Simulation summary

When ZnGeN$_{2}$ (space group R3m) is calculated with DFT (PBE), the Hill shear modulus is 72.92 GPa, the VRH Young's modulus is 186.6 GPa, the elastic tensor component C$_{11}$ is 252.4 GPa, the elastic tensor component C$_{12}$ is 104.7 GPa, the elastic tensor component C$_{13}$ is 67.50 GPa and the elastic tensor component C$_{33}$ is 286.1 GPa.

When bismuth ruthenium iron oxide (Bi$_{2}$RuFeO$_{6}$) (space group R3) is calculated with SevenNet-l3i5 (machine-learned potential), the Hill shear modulus is 37.26 GPa, the VRH Young's modulus is 99.98 GPa, the elastic tensor component C$_{11}$ is 193.7 GPa, the elastic tensor component C$_{12}$ is 121.0 GPa, the elastic tensor component C$_{13}$ is 76.83 GPa and the elastic tensor component C$_{33}$ is 100.3 GPa.

When BAlP$_{2}$ (space group P$\bar{4}$m2) is calculated with DFT (r2SCAN), the Hill shear modulus is 82.11 GPa, the VRH Young's modulus is 199.6 GPa, the elastic tensor component C$_{11}$ is 232.2 GPa, the elastic tensor component C$_{12}$ is 29.95 GPa and the elastic tensor component C$_{13}$ is 72.02 GPa.

When VFeGe (space group P-62m) is calculated with PET-OMat-S (machine-learned potential), the Hill shear modulus is 78.48 GPa, the VRH Young's modulus is 201.9 GPa, the elastic tensor component C$_{11}$ is 249.7 GPa, the elastic tensor component C$_{12}$ is 98.94 GPa, the elastic tensor component C$_{13}$ is 127.2 GPa and the elastic tensor component C$_{33}$ is 211.7 GPa.